{"formula": "aqueous Zr(OH)3-OZr(OH)3 + OH⁻ reaction (Zr–O cleavage, ZrO2 cluster model)", "case": "3 further explicit waters, etchant at 1 mol/L, hydrolysis", "xc": "PBE0-D3(BJ)/SMD//B3LYP-D4", "remark": "this method missed its lab check; the metal has fewer neighbors than in many solids, so may react far more easily than its film; the metal may hold too few waters; ωB97M-V's barriers on metals are below measured ones; forms with a further bridge, which can be much lower, were left out", "ΔG‡(25 °C, largest rise from reactants or any earlier minimum) [kJ mol⁻¹]": 40.2, "log10 of the Eyring rate constant per bond (s⁻¹) at 25 °C and 1 M etchant": 5.8}